Simulation summary

Compound & Symmetry & System & Method & Electronic density of states near the Fermi level (within about 0.4 eV) [states/eV per atom] \\
\hline
TiNbRu4Al2 & R-3m & Ta substituting for Nb, 1 in 4 & DFT-PBE & 0.472 \\
rhombohedral IrRu5 & #155 & Co replacing Ir, 1 in 4 & LAK & 0.843 \\